First-principles data

gas-phase reaction [Y(NMe2)3]2 → 2 Y(NMe2)3 | a collision-limit estimate on ωB97M(2)//PBE0-D3(BJ) (remark: not checked against measurements) | log10 of the upper limit to the high-pressure-limit rate constant (s⁻¹) at 200 °C: -8.7 | log10 of the upper limit to the high-pressure-limit rate constant (s⁻¹) at 300 °C: -3.9 | log10 of the upper limit to the high-pressure-limit rate constant (s⁻¹) at 400 °C: -0.5